Simulation summary

compound  symmetry  case  theory  remark  result
Pd₂Nb₂SiGe  Pmn2₁  -  PBEsol  -  V/N 15.2 A^3/atom
MnMoWV  F-43m  antimony-on-vanadium substitution, 1/8 substitution  r2SCAN  doubtful: the cells may be in different spin or electronic states, so their differences needn't come from the stated change  substitution energy -0.11 eV
LaAu4Ga3  P4/mmm  neutral Au interstitial, 32-atom cell, from the pure elements  PET-OMat-S (machine-learned potential)  -  defect formation enthalpy ΔHf 0.14 eV
(100)-oriented V₃Ti surface  P4/nmm  t_film = 7.5 Å  r2SCAN  -  mean density of states in a window of roughly ±0.2 eV centred on EF 1.154 states/eV per atom
ZrSrPI  R3m  -  sX-LDA  doubtful: the average over energy may be far from the value at the Fermi level itself, and can even change the other way  mean density of states in a window of roughly ±0.4 eV centred on EF 0.555 states/eV per atom
Heusler Co₂MnSi  -  tungsten-on-manganese substitution, 1/8 substitution  r2SCAN  -  unit-cell parameter a 5.622 Å; mean dopant-site bond length (CN = 8) 2.429 Å; relative change in mean atomic volume 2.038 %
AgRh₂Y₃  P4/mmm  -  TM  -  computed E_gap 0.00 eV
(010)-oriented InAg₃La₃ surface  P-1  t_film = 11.2 Å  PBEsol  -  computed E_gap 0.00 eV
CoAgRb₂Cl₆  Fm-3m  neutral missing silver atom, simulation box of 40 atoms  r2SCAN  doubtful: the moment doesn't fit the electron count, so bands are partly filled on this k-mesh  total spin moment per cell 12.72 μB; largest local spin magnetic moment μ_spin 2.815 μB
Ni₂H  P-3m1  neutral missing hydrogen atom, simulation box of 27 atoms  HSE03  doubtful: the cells may be in different spin or electronic states, so their differences needn't come from the stated change  mean density of states in a window of roughly ±0.4 eV centred on EF 0.301 states/eV per atom; electron spin polarization in an energy window around EF -44.62 %; total spin moment per cell 11.87 μB; largest local spin magnetic moment μ_spin 0.816 μB
Sn₄GaAg₃Sr₂  P-4m2  -  PBEsol  -  V/N 24.6 A^3/atom
CrInBaF₆  P3m1  cadmium-on-indium substitution, 1/6 substitution  HSE06+SOC  -  computed E_LUMO − E_HOMO 1.742 eV; total spin moment per cell 19 μB; largest local spin magnetic moment μ_spin 2.862 μB; magnitude of the largest atomic orbital magnetic moment 0.043 μB
GeSi₅  P-6m2  neutral silicon-on-germanium antisite defect, 48-atom simulation cell, Si-rich chemical potentials  HSE06  -  defect formation enthalpy ΔHf 0.12 eV
(001)-oriented Pd₄Mn surface  I4/m  t_film = 7.8 Å  HLE17  not the ground state  mean density of states in a window of roughly ±0.2 eV centred on EF 0.541 states/eV per atom; electron spin polarization in an energy window around EF -19.62 %; largest local spin magnetic moment μ_spin 4.431 μB
GaMnGe  P4/nmm  tin-on-gallium substitution, 1/8 substitution  r2SCAN+rVV10  doubtful  total spin moment per cell 25.61 μB
1T-titanium(IV) sulfide  P-3m1  iodine-on-sulfur substitution, 1/18 substitution  vdW-DF2  doubtful: it includes the strain energy of another functional's geometry  substitution energy 0.44 eV
(10-10)-oriented SnPb₂S₂Te surface  P-3m1  t_film = 11.1 Å  PBEsol  doubtful: the cell's symmetry or starting geometry may have kept it from a lower structure  ionization energy 4.79 eV
NiNbO4  C2/m  (001) surface, 12.2 Å film  r2SCAN  -  surface energy σ 0.53 J/m²
(100)-oriented SnGa₂ZnSr surface  Imm2  t_film = 6.7 Å  r2SCAN  -  surface energy σ 0.67 J/m²
TlThTe₂Br  P2₁/m  -  r2SCAN  -  computed E_gap 1.82 eV
MgZnS2  P3m1  (11-20) surface, 3.9 Å film  PET-OMat-S (machine-learned potential)  -  surface energy σ 0.37 J/m²
β-selenium(IV) oxide  -  chromium-on-selenium substitution (site 2 of 2), 1/8 substitution  r2SCAN-L  -  total spin moment per cell 2 μB; largest local spin magnetic moment μ_spin 1.853 μB
Ir₂Ba₄O₉  P-3m1  -  v2-sregTM  -  mean density of states in a window of roughly ±0.4 eV centred on EF 0.364 states/eV per atom; electron spin polarization in an energy window around EF -40.97 %; largest local spin magnetic moment μ_spin 1.130 μB
Al₄In₄P₇As  Pm  gallium-on-indium substitution (site 3 of 4), 1/8 substitution  HSE06  -  computed maximum bandgap in the neighbourhood of the Fermi energy 1.961 eV; computed E_LUMO − E_HOMO 1.961 eV